Calculated properties

## BeH2O2 (space group P212121)
GW (G0W0 from r²SCAN) results
calculated largest spacing between adjacent energy levels near the Fermi level: 8.770 eV
calculated ε(lowest unoccupied) − ε(highest occupied): 8.770 eV